Calculated properties

* Sc₃Te₃Se [I4₁32, #214]: Meep, on r²SCAN wire-grid extinction ratio at 365 nm 21.0 dB, wire-grid transmittance at 365 nm 68 %
* iron titanium trioxide [Cc, #9]: Meep, on r²SCAN+U with the gap of HSE06 wire-grid extinction ratio at 365 nm 3.1 dB, wire-grid transmittance at 365 nm 90 %
* nickelous oxide [Fm-3m, #225], gap: G0W0, wavelength: 365, period: 100, width: 30, height: 150: Meep, on r²SCAN with the gap of VASP's G0W0@r²SCAN wire-grid extinction ratio at 365 nm 0.8 dB, wire-grid transmittance at 365 nm 96 %
* Ti₈N₇ [Fm-3m, #225]: Meep, on r²SCAN wire-grid extinction ratio at 365 nm 11.5 dB, wire-grid transmittance at 365 nm 60 %